Simulation summary

[r2SCAN+rVV10] clean monoclinic ZrO2(001) surface, surface Zr atom (bonded to 6 O; 0.9 Å below the adsorbate-free surface's top heavy atom) beside reacted SiMe3Cl (split into C3H9Si (on O) and Cl (on Zr)), coverage 0.93 × 10¹⁴ cm⁻² (remark: the surface is metastable, as it has a lower form; other products may be lower): smallest bonded Zr–O distance = 2.04 Å, maximum bond distance r_max(Zr–O) = 2.29 Å